Calculated properties

Ag2SO3 (P21/c) was studied in DFT (r2SCAN), where its magnetization M equals 0.00 μB/atom.